Crystal & Space group & Theory & Result \\
\hline
SrLa$_3$Co & Cmmm, no. 65 & r²SCAN & unscreened Drude plasma frequency ħω_p 2.32 eV; lowest volume plasmon energy E$_p$ 9.46 eV; −Re(ε)/Im(ε) at a wavelength of 633 nm 0.15; percentage of solar radiation absorbed by an opaque slab 40 %; visible light transmission (VLT) through a 10 nm film 26 %; bandwidth of hyperbolic dispersion 0.00 eV \\
SrGa$_2$Al$_2$ & I4/mmm, no. 139 & r²SCAN & bandwidth of hyperbolic dispersion 0.10 eV; average interband ε₂ between 800 and 2500 nm 23 \\
Na$_2$Ti(PO$_4$)$_2$ & P-3, no. 147 & r²SCAN & energy spacing of the two uppermost valence bands 0.00 eV \\
Ba$_2$SrCaAg & P4/mmm, no. 123 & r²SCAN & ⟨V$_{Bader}$⟩(Ba) 42.9 Å^3; ⟨V$_{Bader}$⟩(Sr) 74.1 Å^3; ⟨V$_{Bader}$⟩(Ca) 40.5 Å^3; ⟨V$_{Bader}$⟩(Ag) 58.3 Å^3 \\
Rb5SmO4 & Pmmn & r2SCAN+rVV10 & enthalpy of formation -1.82 eV atom⁻¹ \\
BaAg2Ga5 & Immm & r²SCAN & occupation n_5p per Ba atom 5.9; occupied Ba 5p band center relative to the Fermi level -13.70 eV; occupation n_4d per Ag atom 9.7; occupied Ag 4d band center relative to the Fermi level -5.48 eV; occupation n_4s per Ga atom 1.3; occupied Ga 4s band center relative to the Fermi level -5.92 eV \\
LiCaOCl & P63mc & r²SCAN & electric field gradient V$_{zz}$ at Cl 0.73 ×10²¹ V/m²; η$_Q$(Cl) 0.00; magnitude of e²qQ/h at the Cl site 1.43 MHz; highest ν$_{NQR}$(Cl) 0.717 MHz \\
La2TiPt3Ga4 & P-4m2 & r²SCAN & real part of the dielectric function at 633 nm -7.9; dielectric loss factor ε″ at 633 nm wavelength 18 \\
SrNdAgSe$_2$S & Cmcm, no. 63 & r2SCAN+rVV10 & a-axis hole mass m$_h$,a 0.66 m0; c-axis hole mass m$_h$,c 0.91 m0; hole effective mass along b 0.99 m0 \\
Cs$_3$AcO$_3$ & Imma, no. 74 & r2SCAN+rVV10 shifted to the HSE06 gap & refractive index extrapolated to infinite wavelength 1.89; high-frequency relative permittivity 3.56; refractive index at a wavelength of 589 nm 1.94; long-wavelength refractive-index anisotropy 0.023; optical birefringence at 589 nm 0.025; E$_{onset}$ (direct absorption, α = 1/μm) 3.64 eV \\
SmMgPt & P-62m, no. 189 & r²SCAN & spectral position of the reflectivity minimum 390 nm; reflectivity at the dip wavelength 36 % \\
NaSr2InBr6 & R3 & r2SCAN+rVV10 & enthalpy of formation -1.90 eV atom⁻¹ \\